Calculated properties

## the reaction CHCCHCHC* → CCHCHC* + CH* on Ru(10-11)
harmonic transition-state theory on RPBE//rev-vdW-DF2 results
log10 of the forward rate coefficient in s⁻¹ at 200 °C: 6.7
log10 of the forward rate coefficient in s⁻¹ at 300 °C: 7.8
log10 of the forward rate coefficient in s⁻¹ at 400 °C: 8.5
base-10 logarithm of the per-site reverse rate constant in s⁻¹ at 300 °C and unit coverages: -0.9

## the reaction SiH3F* → SiH2F* + H* on Si-terminated hexagonal MoSi2(10-11)
harmonic transition-state theory on rev-vdW-DF2 results
remark: this method missed its lab check on barriers; the saddle is mainly another motion than the bond's breaking
log10 of the forward rate coefficient in s⁻¹ at 200 °C: 9.4
log10 of the forward rate coefficient in s⁻¹ at 300 °C: 9.8
log10 of the forward rate coefficient in s⁻¹ at 400 °C: 10.1
log10 of the reactive uptake coefficient per gas-surface collision at T = 300 °C: -2.9

## HCOOH(ads) → HCOO(ads) + H(ads) on Mo(110) at a PhEt precoverage of 1.7 nm⁻², 1.75 nm² cell, PhEt: ethylbenzene
harmonic transition-state theory on r2SCAN+rVV10//rev-vdW-DF2 results
remark: the same calculation in rev-vdW-DF2 missed its lab check on clean surfaces' barriers; the search may have missed a lower arrangement of the layer
log10 of the forward rate coefficient in s⁻¹ at 200 °C: 8.9
log10 of the forward rate coefficient in s⁻¹ at 300 °C: 9.6
log10 of the forward rate coefficient in s⁻¹ at 400 °C: 10.2
base-10 logarithm of the per-site reverse rate constant in s⁻¹ at 300 °C and unit coverages: -3.0

## scission of surface-bound CH2C(O)CC(CH)O into surface-bound CH2C(O)CCO and CH on Ir(211)
harmonic transition-state theory on optB88-vdW//rev-vdW-DF2 results
remark: the same calculation in rev-vdW-DF2 missed its lab check on barriers
log10 of the forward rate coefficient in s⁻¹ at 200 °C: 0.2
log10 of the forward rate coefficient in s⁻¹ at 300 °C: 2.6
log10 of the forward rate coefficient in s⁻¹ at 400 °C: 4.3
base-10 logarithm of the per-site reverse rate constant in s⁻¹ at 300 °C and unit coverages: 1.1

## N2H4* dissociation into NH2NH* + H* on the Rh(111) surface at an acac coverage of 1.9 nm⁻², 1.57 nm² cell, acac: acetylacetonate
harmonic transition-state theory on optB88-vdW//rev-vdW-DF2 results
remark: the same calculation in rev-vdW-DF2 missed its lab check on clean surfaces' barriers; the barrier may be too high, as the path starts above the reactants' lowest state
log10 of the forward rate coefficient in s⁻¹ at 200 °C: 2.0
log10 of the forward rate coefficient in s⁻¹ at 300 °C: 4.1
log10 of the forward rate coefficient in s⁻¹ at 400 °C: 5.6
base-10 logarithm of the per-site reverse rate constant in s⁻¹ at 300 °C and unit coverages: 4.3

## dissociation Al(C2H5)2(acac)* → Al(C2H5)2* + acac* on the Al/Ni-terminated NiAl(110) surface, acac: acetylacetonate
harmonic transition-state theory on r2SCAN+rVV10//rev-vdW-DF2 results
remark: the same calculation in rev-vdW-DF2 missed its lab check on barriers; DFT didn't follow the whole path
log10 of the forward rate coefficient in s⁻¹ at 200 °C: 1.1
log10 of the forward rate coefficient in s⁻¹ at 300 °C: 3.4
log10 of the forward rate coefficient in s⁻¹ at 400 °C: 5.0
base-10 logarithm of the per-site reverse rate constant in s⁻¹ at 300 °C and unit coverages: 4.8
log10 of the reactive uptake coefficient per gas-surface collision at T = 300 °C: -5.8

## surface decomposition of SiH4* to SiH3* + H* on the Si termination of Mo3Si(110)
harmonic transition-state theory on rev-vdW-DF2 results
remark: this method missed its lab check on barriers
log10 of the forward rate coefficient in s⁻¹ at 200 °C: 11.7
log10 of the forward rate coefficient in s⁻¹ at 300 °C: 12.0
log10 of the forward rate coefficient in s⁻¹ at 400 °C: 12.2
base-10 logarithm of the per-site reverse rate constant in s⁻¹ at 300 °C and unit coverages: 12.6
log10 of the reactive uptake coefficient per gas-surface collision at T = 300 °C: 0.0

## the reaction cyclo[C(CHCH)CHCHCHCH]* → cyclo[C(CHC)CHCHCHCH]* + H* on Ni(111)
harmonic transition-state theory on optB88-vdW//rev-vdW-DF2 results
remark: the same calculation in rev-vdW-DF2 missed its lab check on barriers
log10 of the forward rate coefficient in s⁻¹ at 200 °C: 7.7
log10 of the forward rate coefficient in s⁻¹ at 300 °C: 8.7
log10 of the forward rate coefficient in s⁻¹ at 400 °C: 9.4
base-10 logarithm of the per-site reverse rate constant in s⁻¹ at 300 °C and unit coverages: 8.0